Calculated properties

| Crystal | Symmetry | System | Functional | Remark | Result |
|---|---|---|---|---|---|
| indium monophosphide | F4̄3m | ordered alloy with germanium at a site fraction x = 1/8 on the indium sublattice, neutral In₇GeP₈ supercell, space group F4̄3m, uniaxial tension along [111], all other stress components relaxed | RPBE | - | true tensile stress (at 1% tensile strain) 0.80 GPa; true tensile stress (at 2.5% tensile strain) 1.90 GPa; true tensile stress (at 5% tensile strain) 3.75 GPa; true tensile stress (at 7.5% tensile strain) 5.48 GPa; true tensile stress (at 10% tensile strain) 6.96 GPa; true tensile stress (at 12.5% tensile strain) 8.04 GPa |
| amorphous In-Ga-Zn-O (In:Ga:Zn = 1:4:1) | - | O atom (bonded to 1 In and 2 Ga; 2.51 Å from the defect) at an O vacancy holding two H (charge +2; as one H on metal and a hydroxyl; the missing O was bonded to 2 Ga and 1 Zn; nearest metals Ga at 1.8 Å, Ga at 1.9 Å, Zn at 2.6 Å, Ga at 2.9 Å and Ga at 3.7 Å) | LAK on r²SCAN geometries | such values missed their lab check; a learned potential made the glass | quadrupole coupling C_Q of ¹⁷O 5.21 MHz |